Experiment gives Mg2GeO4 (olivine, Pnma) a density of 4.04 g/cm³. r2SCAN gives Mg2GeO4 in Imma a mass density of 4.266 g cm⁻³, a nearest-neighbor distance averaged over all atoms of 1.923 Å, a lattice parameter along the a axis of 5.873 Å, a unit-cell parameter b of 5.885 Å, a lattice parameter c of 8.344 Å and a shortest distance between magnesium and a neighbouring atom of 1.938 Å.
PBEsol predicts that Hf2CoPdGe2 in P3m1 (remark: without LO-TO splitting) has a highest Γ-point phonon frequency of 251 cm^-1.
PET-OMAD-S (machine-learned potential) gives Cu2IrHg in P4/mmm (lattice fixed to that of Cu2IrZn) a lowest zone-center optical phonon frequency (negative if imaginary) of 101.3 cm^-1.
HSE06 gives Al4N2PAs in R3m a ΔH_f of -0.64 eV per atom.
HSE06 gives Ga2S2Te in Cc (+3% [100] uniaxial strain) a lowest zone-center optical phonon frequency (negative if imaginary) of 54.76 cm^-1.
r2SCAN gives cubic lanthanum dihydride a total EPC strength λ of 0.260 and an electron mean free path at 300 K of 8.128 nm.
MS2 gives Hf2GaGe3 in R-3m (remark: doubtful: it includes the strain energy of another functional's geometry) a ΔH_f of -0.09 eV per atom.
PET-OMAD-S (machine-learned potential) gives Al4As3Sb in Pmm2 (+0.5% biaxial strain in the (001) plane) an energy relative to the unstrained structure of 0.343 meV per atom and a mean biaxial stress (tension positive) of 0.451 GPa.